DFT results

According to rev-vdW-DF2//r²SCAN+rVV10, the reaction MoO2Cl2 → MoO2Cl* + Cl* on hydroxyl-covered wurtzite ZnO(0001) (bridging OH coverage 5.6 nm⁻²) (supercell area of 1.08 nm²) (remark: r2SCAN+rVV10 missed its lab check on barriers; a higher saddle may lie on the way; a lower path may exist; includes a rearrangement of the surface; other bonds change too; the polar slab has an unscreened field) has a surface reaction barrier starting from the adsorbed state of 0.21 eV.